Simulation summary

Compound, Symmetry, Functional, Mixing energy relative to Sn₂SO₃ and Sn₂SeO₃ in the R3̄m structure [meV per atom]
O₆SSeSn₄, R3m, r²SCAN, 1.254